compound  symmetry  theory  theoretical absorption onset relative to the band gap [eV]  lowest photon energy with direct absorption coefficient α_dir ≥ 10 μm⁻¹ [eV]  α_dir(589 nm) [per μm]  maximum theoretical PV efficiency for a 0.5-micrometer-thick absorber (direct absorption only) [%]
ordered Cs2Cd0.5Zn0.5Sn  C2/m  r2SCAN shifted to the HSE06 gap  0.12  1.58  38  23.8